{"compound": "Ag-Pt-Zn compound Ag2Pt3Zn", "space_group": "No. 123", "method": "HSE06 hybrid DFT", "min. optical phonon freq. at Γ (imag. as negative) [cm⁻¹]": 50.36}
{"compound": "CaSnN2", "space_group": "I-42d", "method": "r2SCAN meta-GGA", "harmonic mean of the directional hole effective masses [m₀]": 0.803}
{"compound": "niobium ruthenium silicide (NbRu3Si4)", "space_group": "No. 146", "method": "DFT (PBEsol)", "density of electronic states g(E) within roughly 0.2 eV on either side of the Fermi level [states/eV per atom]": 0.532, "Voigt–Reuss–Hill shear modulus [GPa]": 101.0, "modulus of elasticity (Hill average) [GPa]": 263.1, "elastic constant C11 [GPa]": 370.5, "elastic constant C12 [GPa]": 146.3, "elastic constant C13 [GPa]": 137.2}
{"compound": "barium tin telluride (BaSn2Te3)", "space_group": "No. 164", "method": "TPSS", "atomic volume [Å³/atom]": 36.3}